With vdW-DF-cx, we obtain for the Rh3In4 (0001) surface (space group No. 166) (14.5 Å thick) a N(E) within ~0.2 eV of E_F of 0.500 states/eV per atom.
With GGA-PBEsol, we obtain for the (11-20) surface of ZrIrAs (space group P-6m2) (6.5 Å film) a N(E) within ~0.2 eV of E_F of 0.644 states/eV per atom.
With HSE, we obtain for the (100) surface of Pd2ZnIn2 (space group P4/mbm) (3.4 Å film) a N(E) within ~0.2 eV of E_F of 0.469 states/eV per atom.
With r²SCAN, we obtain for the (100) surface of Ti2Pd2Ag (space group P4/mbm) (3.7 Å film) a N(E) within ~0.2 eV of E_F of 1.374 states/eV per atom.
With HSE, we obtain for a (110)-oriented slab of Ca5Zn4Ge (around 10 Å in thickness, indices relative to the ordered structure's axes, outermost Ca exchanged for Sr) a N(E) within ~0.2 eV of E_F of 0.601 states/eV per atom.
With MGGAC, we obtain for Ni2CuAl (space group I-4m2) a N(E) within ~0.2 eV of E_F of 0.474 states/eV per atom and an avg. Fermi velocity v_F of 5.177 10⁵ m/s.
With r2SCAN+D3(BJ), we obtain for HfNb2Se6 (space group No. 12) a N(E) within ~0.2 eV of E_F of 0.526 states/eV per atom.
With GGA-PBEsol, we obtain for the TiSe (11-20) surface (space group No. 187) (10.1 Å thick) a N(E) within ~0.2 eV of E_F of 0.730 states/eV per atom.
Calculations on the ScV2Ga4 (101) surface (space group No. 139) (4.0 Å thick) with LDA yield a N(E) within ~0.2 eV of E_F of 0.983 states/eV per atom.
Calculations on the WPt5 (010) surface (space group No. 65) (17.6 Å thick) with optB88-vdW yield a N(E) within ~0.2 eV of E_F of 1.061 states/eV per atom.
With HISS+SOC, we obtain for YGeS (space group No. 129) a N(E) within ~0.2 eV of E_F of 0.266 states/eV per atom.
With r2SCAN+SOC, we obtain for the IrPdGe2 (100) surface (space group No. 31) (5.4 Å thick) a N(E) within ~0.2 eV of E_F of 0.404 states/eV per atom.
With GAM, we obtain for the Au4Cu5Zn (010) surface (space group No. 12) (7.7 Å thick) a N(E) within ~0.2 eV of E_F of 0.315 states/eV per atom.
With r2SCAN+D3(BJ), we obtain for an atomically thin sheet of PtTe2 (space group No. 12) (3L) a N(E) within ~0.2 eV of E_F of 0.190 states/eV per atom.
Calculations on InAu2SnBi (space group No. 12) with SOGGA yield a N(E) within ~0.2 eV of E_F of 0.408 states/eV per atom.
With LDA, we obtain for an atomically thin sheet of V2Sn2S3Se5 (space group No. 8) (2L) a N(E) within ~0.2 eV of E_F of 0.440 states/eV per atom and a largest atomic spin magnetic moment of 0.009 μ_B.
With LDA, we obtain for the HfAgZn (11-20) surface (space group No. 187) (11.3 Å thick) a N(E) within ~0.2 eV of E_F of 0.855 states/eV per atom.
Calculations on the CaPdAs2 (001) surface (space group No. 63) (9.3 Å thick) with BLYP yield a N(E) within ~0.2 eV of E_F of 0.555 states/eV per atom.
Calculations on the Ni3Si4 (10-11) surface (space group No. 166) (9.3 Å thick) with HSE yield a N(E) within ~0.2 eV of E_F of 0.325 states/eV per atom.
Calculations on the (110) surface of Ti4MoCo3 (space group P4/mmm) (10.7 Å film) with r²SCAN yield a N(E) within ~0.2 eV of E_F of 0.760 states/eV per atom.
Calculations on Sc3As2S (space group No. 71) with GGA-PBEsol yield a N(E) within ~0.2 eV of E_F of 0.293 states/eV per atom, a VRH shear modulus G of 64.76 GPa, a Hill-averaged Young's modulus of 159.0 GPa, a Poisson's ratio (Hill) of 0.227, a polycrystalline longitudinal sound velocity of 6.291 km/s and a speed of sound (shear waves, polycrystal) of 3.737 km/s.
Calculations on the Mg3TiRh4 (10-10) surface (space group No. 166) (3.8 Å thick) with LDA (remark: doubtful) yield a N(E) within ~0.2 eV of E_F of 0.719 states/eV per atom.
Calculations on ScRhAs (space group No. 189) with GGA-PBEsol yield a N(E) within ~0.2 eV of E_F of 0.753 states/eV per atom, a VRH shear modulus G of 68.94 GPa, a Hill-averaged Young's modulus of 181.2 GPa, a c11 of 254.0 GPa, a c12 of 98.72 GPa and a c13 of 133.0 GPa.
With r2SCAN+SOC, we obtain for the (0001) surface of Ti3Mo2 (space group R-3m) (4.6 Å film) a N(E) within ~0.2 eV of E_F of 1.470 states/eV per atom.
Calculations on TlNi3O6 (space group No. 12) with r2SCAN+rVV10 yield a N(E) within ~0.2 eV of E_F of 0.728 states/eV per atom.
With GGA-PBEsol, we obtain for the Nb2Ru3In (110) surface (space group No. 123) (9.0 Å thick) a N(E) within ~0.2 eV of E_F of 0.550 states/eV per atom.
With GGA-PBEsol, we obtain for the (010) surface of Pd3Te2 (space group Ibam) (16.4 Å film) a N(E) within ~0.2 eV of E_F of 0.623 states/eV per atom.
With GGA-PBEsol, we obtain for the (001) surface of Mg8AuAl2 (space group Immm) (7.1 Å film) (remark: doubtful) a N(E) within ~0.2 eV of E_F of 0.581 states/eV per atom.
With optPBE-vdW, we obtain for the RhCo2 (100) surface (space group No. 129) (3.9 Å thick) a N(E) within ~0.2 eV of E_F of 1.577 states/eV per atom, a spin polarization near E_F of -35.86 % and a largest atomic spin magnetic moment of 1.856 μ_B.
Calculations on the Pd6AuSb2 (010) surface (space group No. 12) (6.2 Å thick) with rev-vdW-DF2 yield a N(E) within ~0.2 eV of E_F of 0.599 states/eV per atom.
With GGA-PBEsol, we obtain for the ScNi2Sb (110) surface (space group No. 225) (6.5 Å thick) (remark: doubtful) a N(E) within ~0.2 eV of E_F of 0.736 states/eV per atom.
With EV93, we obtain for CaAuZn3 (space group No. 107) a N(E) within ~0.2 eV of E_F of 0.456 states/eV per atom.